DFT results

[DFT (LDA)] rocksalt tin monotelluride (space group Fm-3m), +2.4% uniaxial deformation along [110]: energy relative to the unstrained structure = 2.549 meV atom⁻¹, uniaxial tensile stress (negative in compression) = 1.157 GPa
[DFT (PBEsol)] trigonal Zn3Mg3S5Se (space group P3m1) (remark: doubtful: the gap is so narrow that the bands may be inverted): hole conductivity effective mass (directional harmonic mean) = 0.479 m_e
[hybrid DFT (HSE06)] trigonal lanthanum aluminum oxide (space group P3m1), lattice fixed to that of LaScO3: calculated band-gap energy = 3.14 eV; vs observed: unstrained LaAlO3 (perovskite): band gap 5.6 eV (d-state bandgap)
[DFT (PBEsol)] rhombohedral MoVC2 (space group R-3m): calculated density = 7.494 g/cm³, average nearest-neighbor distance ⟨dNN⟩ = 2.098 Å, unit cell dimension a = 2.991 Å, cell length c = 14.66 Å, mean V-site bond distance (CN = 6) = 2.079 Å